Simulation summary

According to r²SCAN+rVV10, Zn3BeS4 [R3m] has an energy of formation of -1.00 eV/atom.
At the r²SCAN level, Hf2ON2 [No. 73] shows an energy of formation of -2.46 eV/atom.
According to GGA-PBE, KNi2Si2 [No. 139] has an energy of formation of -0.18 eV/atom.
According to r²SCAN, Ca3Sb4O12F2 [No. 166] has an energy of formation of -2.39 eV/atom.
At the r²SCAN+rVV10 level, LaRhSi [No. 198] shows an energy of formation of -1.04 eV/atom.
According to r²SCAN, HfCu2Si2 [No. 71] has an energy of formation of -0.27 eV/atom.
According to GGA-PBE, OsAl3 [P63/mmc] has an energy of formation of -0.44 eV/atom.
At the GGA-PBE level, NaBaPt [P63/mmc] shows an energy of formation of -0.36 eV/atom.
According to r²SCAN+rVV10, vacancy-ordered double perovskite cesium hafnium iodide has an energy of formation of -1.46 eV/atom.
At the r²SCAN level, Mg2Hf5Sn3B6 [No. 160] shows an energy of formation of -0.67 eV/atom.
At the r²SCAN+rVV10 level, Sr2InN [No. 51] shows an energy of formation of -0.61 eV/atom.
According to r²SCAN, YCuTe2 [No. 156] has an energy of formation of -1.06 eV/atom.
At the r²SCAN level, CaOs2B2 [No. 70] shows an energy of formation of -0.30 eV/atom.
According to r²SCAN+rVV10, NbMoO5Br [No. 4] has an energy of formation of -2.23 eV/atom.
At the r²SCAN+D4 level, Y2Ge3Cl12 [No. 147] shows an energy of formation of -1.68 eV/atom.
At the r²SCAN level, Al6C3N2 [No. 166] shows an energy of formation of -0.63 eV/atom.
According to r²SCAN+rVV10, YFeRhSi2 [No. 119] has an energy of formation of -0.86 eV/atom.
At the r²SCAN level, Cs6LaSc(AsO4)4 [No. 12] shows an energy of formation of -2.17 eV/atom.
At the r²SCAN level, SrRh2P2 [No. 139] shows an energy of formation of -1.05 eV/atom.
At the r²SCAN level, potassium tetrabromozincate [No. 11] shows an energy of formation of -1.60 eV/atom.
At the r²SCAN level, KLaO2 [No. 166] shows an energy of formation of -2.87 eV/atom.
According to r²SCAN, SmCo2Si2 [I4/mmm] has an energy of formation of -0.73 eV/atom.
According to r²SCAN+rVV10, ScAlO3 [R3c] has an energy of formation of -3.61 eV/atom.
At the r²SCAN level, IrInSn [P4/nmm] shows an energy of formation of -0.29 eV/atom.